| Formula | Symmetry | Case | Functional | Remark | Result |
|---|---|---|---|---|---|
| NbO5Ta | Cm | - | r2SCAN0 | - | calculated band gap 5.47 eV |
| Ru9Ni | P-6m2 | -2.4% biaxial strain in the (0001) plane | DFT (PBEsol) | - | volume 12.6 Å³/atom |
| Al7Ti | Fm-3m | biaxially strained by +1% in the (001) plane | EAM (force field) | - | energy relative to the unstrained cell 1.346 meV/atom; mean in-plane stress, positive in tension 1.273 GPa |
| CrIrNiTa | Pmmm | - | OFR2 | doubtful: it includes the strain energy of another functional's geometry | formation energy -0.28 eV/atom |
| WNi2 | I4/mmm | - | RPA@r2SCAN | - | formation energy 0.07 eV/atom |
| Sr3Al2Cd4 | C2/m | - | PET-OMat-S (machine-learned potential) | - | lowest optical phonon at the zone centre (negative if imaginary) 43.01 cm⁻¹ |
| CoSSe | Pmn21 | non-spin-polarized | optB86b-vdW | - | density of states within about 0.4 eV of the Fermi level 0.747 states/eV per atom |
| F7PPb | P-1 | - | optB86b-vdW | - | calculated smallest direct gap 5.695 eV |
| GeRhSc | P-62m | - | hybrid DFT (HSE06) | - | volume 16.3 Å³/atom |
| BiMg2P2Pb2SbSr2 | Cm | - | PET-MAD-S 1.6 (machine-learned potential) | - | formation energy -0.68 eV/atom |
| antimony(III) fluoride | Ama2 | - | GW (G0W0 from r2SCAN) | - | calculated smallest direct gap 7.599 eV; median energy of the optical transitions 10.80 eV |
| MgPbS2 | Pmc21 | - | AM05 | - | calculated band gap 1.71 eV |